The S_O–Sn_Hf pair in monoclinic HfO2 (space group P2_1/c, #14) (charge +4, at a 3-fold site of O, C1 symmetry, local vibrational mode: the 2nd highest of 2, mainly a stretch of O-S) was studied in r2SCAN, where its fraction of the mode's kinetic energy on one O atom 1.59 Å from the defect S atom equals 0.65 and its mode kinetic energy fraction on the defect S equals 0.26. Within HSE06-D3(BJ)//r²SCAN+rVV10, the reaction Ga-O-H* + ZnEt2 → Ga-O-ZnEt* + C2H6 (next cycle's ligand exchange; following O-H* + GaMe3 → O-GaMe2* + CH4 and then O-GaMe2* + H2O → O-GaMe(OH)* + CH4 and then O-GaMe(OH)* + H2O → O-Ga(OH)2* + CH4; the grafted Ga is bonded to one O and one OH of the surface) on α-cristobalite SiO2(101) with 4.9 single silanols per nm² (1.63 nm² cell) (remark: the starting surface has a lower form) is found to have a slab LUMO energy relative to vacuum after the reaction step (any gaseous product removed) of -1.53 eV.